Formula	Space group	Case	Functional	Remark	Result
(100) Mo$_5$Cu$_4$O$_{17}$ surface	P$\bar{1}$, #2	top layer half a plane of O, then O, half a plane of O and O	DFT (r2SCAN)	-	isotropic part of the surface stress tensor (positive for tension) 0.3 N/m
(111) PtRh$_4$Sr$_2$B$_4$ surface	Fmmm, #69	top layer half a plane of Rh, then Sr	DFT (r2SCAN)	-	surface relaxation Δz of the outer Rh atoms (relative to the slab center, outward positive) -0.11 Å
hafnon (hafnium(IV) silicate)	-	Si–Al complex (Si$_{Hf}$–Al$_{Si}$)	hybrid DFT (HSE06)	Al_Si–Si_Hf can rearrange into a lower defect	pair binding energy (Al$_{Si}^{0}$ + Si$_{Hf}^{0}$ → (Al$_{Si}$-Si$_{Hf}$)$^{0}$, energy released on pairing) 1.04 eV; pair binding energy (Al$_{Si}^{-1}$ + Si$_{Hf}^{0}$ → (Al$_{Si}$-Si$_{Hf}$)$^{-1}$, energy released on pairing) 0.69 eV; pair binding energy (Al$_{Si}^{-1}$ + Si$_{Hf}^{-1}$ → (Al$_{Si}$-Si$_{Hf}$)$^{-2}$, energy released on pairing) 0.28 eV; pair binding energy (Al$_{Si}^{-1}$ + Si$_{Hf}^{-2}$ → (Al$_{Si}$-Si$_{Hf}$)$^{-3}$, energy released on pairing) -0.27 eV
MgZnSe2	I-42d	interstitial Se	r²SCAN+rVV10 with HSE06 band edges	-	ZPL of the conduction-band-to-defect transition (initial charge state +1) 2.73 eV; relaxation energy E$_{rel}$ (electron capture, initial charge +1) 0.34 eV; mean energy of the phonons coupled to electron capture by a center of charge +1 28 meV; Huang–Rhys factor S (lower bound, electron capture, q = +1) 12.3; classical energy barrier to non-radiative electron capture by the defect in charge state +1 4.21 eV; E$_{em}$ (radiative e⁻ capture, initial charge +1) 2.39 eV
PtPd$_2$MgO$_6$	Cmmm, #65	Pt monovacancy, host decomposition products as atomic reservoirs	r²SCAN with HSE06 band edges	-	formation energy (charge 0, Fermi level at VBM) 2.26 eV; formation energy (charge -1, Fermi level at VBM) 2.27 eV; formation energy (charge -2, Fermi level at VBM) 2.32 eV
anatase TiO2	I41/amd	Y on Ti's site	hybrid DFT (HSE06)	the host may rearrange around Y_Ti(+1); shallow levels aren't counted	highest stable charge state q$_{max}$ 1 e
gupeiite (triiron silicide)	-	neutral Si monovacancy, under silicon-rich conditions	DFT (r2SCAN)	ends as Fe on Si's site beside a vacancy of Fe	formation energy before geometry optimization 3.33 eV; change in total magnetic moment 3 μB
TiNb4	Fmmm	(001) surface, ending in Ti over Nb and, on the other side, ending in Nb over Nb, Nb and Nb	DFT (r2SCAN)	-	mean surface energy γ 2.07 J/m^2; isotropic part of the mean tensile surface stress 0.9 N/m
Sn$_2$Cu$_5$Te$_7$	C2, #5	-	r²SCAN+rVV10	-	ΔH$_f$ -0.2 eV per atom
palladium(II) selenate (PdSeO$_4$)	C2/c, #15	(11$\bar{1}$) facet, top layer O (out of SeO$_2$), then SeO (out of SeO$_2$) and O, from the bulk band edges	DFT (r2SCAN)	-	ionisation energy 7.2 eV
ordered AgTe$_{0.5}$S$_{1.5}$	Cc, #9	Sr-for-Ag substitution, on the 4a site, fractional coordinates 0.0, 0.28, 0.46	hybrid DFT (HSE06)	-	(-1/+1) transition level above the valence band 1.56 eV; (-1/+1) transition level below the conduction band 0.71 eV
ordered ZrSe$_{0.5}$S$_{1.5}$	C2/m, #12	H interstitial defect	r²SCAN+rVV10 with HSE06 band edges	further charges may be stable	(-1/+1) transition level above the valence band 1.26 eV; (-1/+1) transition level below the conduction band 0.08 eV
Y3MnB7	Cmcm	(010) surface, ending in 2 B over 2 Y	DFT (r2SCAN)	-	workfunction 3.6 eV
(01$\bar{1}$1) Hf$_2$N$_2$S surface	P$\bar{3}$m1, #164	top layer N, then Hf, from the bulk band edges	hybrid DFT (HSE06)	-	CBM depth below vacuum 3.8 eV
(101) Au$_3$LaSi surface	I4mm, #107	top layer Au, then Si and, on the other side, top layer Au, then La	DFT (r2SCAN)	-	mean surface energy γ 1.05 J/m^2; isotropic part of the mean tensile surface stress 0.4 N/m
WLu$_2$O$_6$	P2/c, #13	-	DFT (r2SCAN)	-	cohesive energy with SOC 6.94 eV per atom
(11$\bar{1}$) Ni$_6$Ba$_8$N$_7$ surface	C2/c, #15	top layer half a plane of Ba, then BaNi and N	DFT (r2SCAN)	-	workfunction 2.2 eV
InVO4	Cmcm	-	r²SCAN with HSE06 band edges	only lower bounds	p-type pinning energy E$_{pin}$(p) − E$_{VBM}$ 1.44 eV; n-type doping limit (E$_{CBM}$ − E$_F$) 0.12 eV
(201) NiCe$_2$B$_{10}$ surface	Pbam, #55	top layer 2 B, then B	DFT (r2SCAN)	-	specific surface energy 1.8 J/m^2
aragonite-type lead(II) carbonate	-	small hole polaron	DFT (r2SCAN)	-	self-trapping energy E$_{ST}$ 0.83 eV; energy level above the valence band maximum 1.98 eV; distortion energy E$_{dist}$ 1.13 eV; barrier height for site-to-site hopping 0.33 eV
Ga$_2$Ti$_5$C$_3$	R$\bar{3}$m, #166	-	DFT (r2SCAN)	-	ΔH$_f$ -0.9 eV per atom
caesium nickel chloride (CsNiCl$_3$)	P6$_3$/mmc, #194	(11$\bar{2}$0) facet, top layer Cl, then CsNiCl	r²SCAN+U+rVV10	-	height of occupied surface states above the valence-band maximum (VBM) 0.56 eV; isotropic part of the surface stress tensor (positive for tension) -0.1 N/m
Zn3WN4	Pmn21	N on Zn's site, site 4b at 0.25 0.33 0.5	r²SCAN with HSE06 band edges	-	emission linewidth at 300 K for electron capture by the 0 charge state 0.52 eV
(111) CrB-type nickel monoboride surface	-	top layer B, then Ni	DFT (r2SCAN)	-	workfunction 5.3 eV